We ran r2SCAN+rVV10 on Y2BiO [P4/nmm] and found that its compression modulus is 89 GPa.